monoclinic ZrO2, space group P21/c, doped with erbium (6.25% of cation sites) and containing 1.56% compensating oxygen vacancies, lattice-matched to the polar phase's (111) plane under +2% biaxial strain, own minimum-energy orientation, cation disorder from a single Zr30Er2O63 SQS by r²SCAN+rVV10 (remark: not checked against measurements; 4f levels left out) → computed energy band gap (counting any defect levels) 3.99 eV
antipolar orthorhombic (Pbca) HfO2 with B on 12.5% of the cation sites and compensating vacancies on 3.12% of the O sites, stress-free, one quasi-random Hf28B4O62 cell by LDA (remark: not checked against measurements) → computed energy band gap (counting any defect levels) 3.79 eV
tetragonal (P42/nmc) Hf0.5Zr0.5O2 with Al on 6.25% of the cation sites and compensating vacancies on 1.56% of the O sites, clamped to the polar phase's (111) plane at +1% biaxial strain, in its own lowest orientation, one quasi-random Hf15Zr15Al2O63 cell by HSE06 on r²SCAN+rVV10 geometries (remark: not checked against measurements; the tetragonal cell is distorted, and is tetragonal only on average) → computed energy band gap (counting any defect levels) 5.69 eV
wurtzite-structure ZnO with 50% of its cation sites occupied by Be, stress-free, Zn24Be24O48 SQS supercell, one configuration by GGA-PBEsol (remark: the same calculation in HSE06 missed its lab check) → computed energy band gap (counting any defect levels) 2.45 eV
wurtzite Al0.67Sc0.33N with Mg on 4.17% of the cation sites and O on 4.17% of the anion sites, stress-free, one quasi-random Al30Sc16Mg2N46O2 cell by HSE06 on r²SCAN+rVV10 geometries (remark: this method missed its lab check) → computed energy band gap (counting any defect levels) 4.44 eV
wurtzite AlN with 16.7% Li and 16.7% V on the cation sublattice, stress-free, Al32Li8V8N48 SQS supercell, one configuration by HSE06 on r²SCAN+rVV10 geometries (remark: this method missed its lab check; a structure wasn't relaxed in its final electronic state; a structure has almost no gap, so the k-mesh may be too coarse) → computed energy band gap (counting any defect levels) 0.66 eV
wurtzite-structure ZnO with 33.3% of its cation sites occupied by Mg, (0001) layer biaxially strained by -3%, one Zn32Mg16O48 quasirandom cell, no configurational averaging by LDA (remark: the same calculation in HSE06 missed its lab check) → computed energy band gap (counting any defect levels) 1.55 eV
Si-substituted Pbca ZrO2 (antipolar orthorhombic), Si/(all cations) = 6.25%, lattice-matched to the polar phase's (001) plane under 0% biaxial strain, own minimum-energy orientation, cation disorder from a single Zr30Si2O64 SQS by HSE06 on r²SCAN+rVV10 geometries (remark: not checked against measurements) → computed energy band gap (counting any defect levels) 5.19 eV
Hf0.5Zr0.5O2 with the monoclinic P21/c crystal structure, lattice-matched to the polar phase's (011) plane under -2% biaxial strain, own minimum-energy orientation, cation disorder from a single Hf16Zr16O64 SQS by GGA-PBEsol (remark: not checked against measurements) → computed energy band gap 3.95 eV
polar orthorhombic Hf0.5Zr0.5O2 (space group 29) with cation-site Sc at 6.25% and compensating O vacancies on 1.56% of the O sublattice, lattice-matched to the polar phase's (111) plane under +1% biaxial strain, own minimum-energy orientation, cation disorder from a single Hf15Zr15Sc2O63 SQS by HSE06 on r²SCAN+rVV10 geometries (remark: not checked against measurements) → computed energy band gap (counting any defect levels) 5.04 eV
perovskite ErLaO3 by DD-PBE0 on r²SCAN+rVV10 geometries (remark: 4f levels left out) → computed energy band gap 6.84 eV
monolayer Ga2S3 in the α-In2Se3 structure, ε_biaxial = +2%, optimised from a polar initial guess, 4-coordinated metal side down and 6-coordinated side up by HSE06 on r²SCAN+rVV10 geometries (remark: not checked against measurements) → computed energy band gap 2.57 eV
perovskite-type SrTiO3 in which lanthanum replaces 1 of the strontium atoms and nitrogen replaces 1 of the oxygen atoms in 8 formula units, relaxed to zero stress, lowest-energy configuration sampled, SG P1 by GGA-PBEsol (remark: not checked against measurements) → computed energy band gap 1.58 eV
polar orthorhombic Hf0.5Zr0.5O2 (space group 29) with cation-site Ga at 6.25% and compensating O vacancies on 1.56% of the O sublattice, (001) thin film, in-plane biaxial strain -2%, one Hf15Zr15Ga2O63 quasirandom supercell, homogeneous ferroelectric switching with the path passing through the tetragonal polymorph by HSE06 on r²SCAN+rVV10 geometries → computed energy band gap (at the transition state) 5.23 eV
polar orthorhombic Hf0.5Zr0.5O2 (space group 29) with cation-site Mg at 3.12% and compensating O vacancies on 1.56% of the O sublattice, (111) film, -1% biaxial strain, one Zr16Hf15MgO63 SQS, lowest-barrier unconstrained switching path found, 32 f.u. by HSE06 on r²SCAN+rVV10 geometries → computed energy band gap (at the transition state) 5.59 eV
perovskite-type CaTiO3 in which lanthanum replaces 2 of the calcium atoms and scandium replaces 2 of the titanium atoms in 8 formula units, stress-free P1 structure, one SQS configuration by DD-PBE0 on r²SCAN+rVV10 geometries (remark: not checked against measurements) → computed energy band gap 3.80 eV